Computed values

## A-type La₂O₃, La-site Y neighboring La-site Y, charge +1, spin 1/2, about Cs symmetry, nucleus: La with 7 O at 2.35 to 2.74 Å, 4.76 Å from the atom with the most spin
HSE06 results
remark: the isotropic part lacks core polarization
smallest-magnitude principal value of the ¹³⁹La hyperfine tensor: 4.18 MHz
intermediate-magnitude principal value of the ¹³⁹La hyperfine tensor: 4.20 MHz
eigenvalue of the ¹³⁹La hyperfine interaction tensor with the largest absolute value: 18.0 MHz